Calculated properties

Q: What does HSE06 ΔSCF on r²SCAN+rVV10 geometries give for an O atom (bonded to O and 2 Hf of the surface) of adsorbed atomic O on fluorinated monoclinic HfO$_2$(001) surface with 7.6 bridging F atoms per nm² (coverage 0.95 per nm²) (remark: not checked against measurements; one of several forms of this termination; the surface is metastable, as it has a lower form; less sure, as electrons probably drifted into a level that the hole pulls down)?
A: The ΔE$_B$(O 1s) relative to O bound to 2 H in H$_2$O(g) is -1.57 eV.